With r2SCAN+U, we obtain for Na$_{2}$VCl$_{4}$ [Cmmm] a distance to the next valence band of its spin of 0.00 eV.